Simulation summary

[LDA] rhombohedral BaIr(11-20) surface in R-3m, 4.4 Å film: work function = 2.24 eV
[r2SCAN] BiIn3Se6 in P21/m, Sn substituting for In (site 2 of 3), 1 in 12: substitution energy = 1.00 eV
[r2SCAN] tetragonal PrNiO2 in P4/mmm: N(E) within ~0.4 eV of E_F = 0.624 states/eV per atom, DOS spin polarization near E_F = 91.31 %, maximum atom-resolved spin moment = 1.911 Bohr magnetons
[r2SCAN] hexagonal MnCo3(11-20) surface in P-6m2, 3.7 Å film: γ_surf = 2.00 J/m^2
[HSE06] orthorhombic TlI3(001) surface in Pnma, 9.6 Å film: average nearest-neighbor distance = 3.049 Å, slab thickness d between the centres of the outermost atoms = 9.679 Å, shortest interatomic distance d_min = 2.783 Å
[r2SCAN+D3(BJ)-ATM] orthorhombic Sc4As3Se in Cmmm, substitutional iodine impurity at the selenium site (I_Se), 1 in 4: substitution energy = 2.16 eV
[HSE06] α-cristobalite GeO2(101) surface in P41212, 12.3 Å film: γ_surf = 0.83 J/m^2
[r2SCAN] 4Hb-TaSe2 in P63/mmc, Ni substituting for Ta (site 2 of 2), 1 in 12 (remark: doubtful: it includes the strain energy of another functional's geometry): substitution energy = 2.65 eV
[BEEF-vdW] orthorhombic ordered Zr0.5Ti0.5MoSi2 in Pmm2, substitutional hafnium impurity at the zirconium site (Hf_Zr), 1 in 4: substitution energy = 0.01 eV
[HSE06] hexagonal InAl2P2As(10-10) surface in P63mc, 3.5 Å film: γ_surf = 0.53 J/m^2
[HSE06] trigonal GeSb4Se7 in P-3m1, substitutional sulfur impurity at the selenium site (S_Se) (site 1 of 4), 1 in 21: calculated width of the largest electronic gap close to E_F = 0.378 eV, calculated HOMO-LUMO gap = 0.378 eV
[r2SCAN] tetragonal ordered Hg0.2Zn0.8Te in I-4m2, substitutional arsenic impurity at the tellurium site (As_Te) (site 1 of 3), 1 in 25: substitution energy = 1.27 eV